First-principles data

compound & space group & observed & theory & formation energy from the elements [eV/atom] \\
\hline
PdCu3Zn4 & Im-3m & - & DFT-r2SCAN & -0.21 \\
Na$_2$LuScO$_4$ & #166 & - & DFT-r2SCAN & -3.07 \\
Ca$_2$N & #166 & - & r²SCAN+rVV10 & -0.93 \\
Li$_3$AlICl$_5$ & #146 & - & r²SCAN+rVV10 & -1.84 \\
RbAg$_3$Nb$_4$O$_{12}$ & #12 & - & DFT-r2SCAN & -2.25 \\
ThGeS & #129 & - & r²SCAN+rVV10 & -1.60 \\
CaSn$_2$F$_6$ & #42 & - & r²SCAN+rVV10 & -3.02 \\
Ni$_3$Sb & #139 & Ni3Sb (δ, Pmmn): formation enthalpy -75.3 kJ/mol & DFT-r2SCAN & -0.09 \\
IrReAs$_2$Te$_2$ & #2 & - & r²SCAN+rVV10 & -0.31 \\
CaSn$_2$ & #63 & - & DFT-r2SCAN & -0.43 \\
HgPb$_2$ & #139 & HgPb2 (phase not stated): formation enthalpy 0.05 kcal/mol & DFT-r2SCAN & 0.02 \\
BiOF & #62 & - & DFT-r2SCAN & -1.93 \\
TaBO4 & I41/amd & - & DFT-r2SCAN & -2.93 \\
NaLaOS & #129 & - & r²SCAN+rVV10 & -2.60 \\
YTe$_7$ & #221 & - & DFT-PBE & -0.26 \\
K$_2$Pb$_2$Se$_3$ & #199 & - & DFT-r2SCAN & -0.93 \\